Calculated properties

DFT-PBEsol predicts that a Sb adatom on Rh(111) has a shortest distance to an Rh atom at the transition state of the lowest-barrier hop of 2.50 Å, a z_TS − z_top(clean) for the lowest-barrier hop of 2.06 Å, a Bader charge at the transition state of the lowest-barrier hop of 0.44 e and an abs(m_s) of the adatom from Hirshfeld partitioning, saddle point of the lowest-barrier hop of 0.00 μB.